r2SCAN meta-GGA predicts that BeTe (space group F-43m) (+2.4% uniaxial strain along [110], other dimensions held) has a mean electron mass of 0.37 electron masses.
SevenNet-l3i5 (machine-learned potential) gives ordered Ga0.4In0.6N (space group No. 12) (remark: without LO-TO splitting) a top optical phonon of 535 cm⁻¹.
PET-OMAD-S (machine-learned potential) gives In8C4S2TeSe (space group No. 44) (remark: without LO-TO splitting) a top optical phonon of 469 cm⁻¹.
r2SCAN meta-GGA gives Ba6HfTi3O14 (space group No. 38) a mean electron mass of 0.72 electron masses.